First-principles data

PBE0-D3(BJ)//ωB97X-D3(BJ) run on gaseous HfCl2(NH3), name: amminedichlorohafnium (remark: not checked against measurements) finished: ionisation energy (vertical) = 6.34 eV, adiabatic ionisation potential (AIP) = 5.71 eV, vertical electron affinity (VEA) = 0.58 eV, adiabatic electron affinity (EA_a) = 0.61 eV, vertical photodetachment energy of the anion = 0.79 eV
PBE0-D3(BJ)//ωB97X-D3(BJ) run on gaseous Sn(dmamp), name: (1-dimethylamino-2-methyl-2-propoxo)tin (remark: not checked against measurements) finished: ionisation energy (vertical) = 5.46 eV, adiabatic ionisation potential (AIP) = 5.34 eV, AEA (anion rearranges) = 0.47 eV, VDE (rearranged anion) = 1.14 eV
PBE0-D3(BJ)//ωB97X-D3(BJ) run on gaseous YHEt2, name: diethylhydridoyttrium (remark: not checked against measurements) finished: ionisation energy (vertical) = 7.85 eV, adiabatic ionization energy (AIE) including structural rearrangement of the cation = 7.18 eV, AEA (anion rearranges) = 0.55 eV, VDE (rearranged anion) = 0.88 eV
r2SCAN-D4//ωB97X-D3(BJ) run on gaseous VMe2, name: dimethylvanadium (remark: not checked against measurements) finished: ionisation energy (vertical) = 7.41 eV, adiabatic ionization energy (AIE) including structural rearrangement of the cation = 6.69 eV, vertical electron affinity (VEA) = 0.55 eV, adiabatic electron affinity (EA_a) = 0.69 eV, vertical photodetachment energy of the anion = 0.80 eV
PBE0-D3(BJ)//ωB97X-D3(BJ) run on gaseous Rh(NMe2)3, name: tris(dimethylamido)rhodium (remark: not checked against measurements) finished: ionisation energy (vertical) = 6.59 eV, adiabatic electron affinity (EA_a) = 0.50 eV, vertical photodetachment energy of the anion = 1.46 eV
CCSD(T)//ωB97X-D3(BJ) run on gaseous ZrO, name: zirconium monoxide (remark: not checked against measurements; a ground state's spin is unsure; not a one-electron transition, so may not be a spectrum's first strong band) finished: ionisation energy (vertical) = 6.88 eV
PBE0-D3(BJ)//ωB97X-D3(BJ) run on gaseous Ga(NHMe)3, name: tris(methylamido)gallium finished: ionisation energy (vertical) = 7.79 eV
CCSD(T)//ωB97X-D3(BJ) run on gaseous IrHCl, name: chlorohydridoiridium (remark: not checked against measurements) finished: ionisation energy (vertical) = 9.13 eV, adiabatic ionisation potential (AIP) = 9.03 eV, adiabatic electron affinity (EA_a) = 2.72 eV, vertical photodetachment energy of the anion = 3.07 eV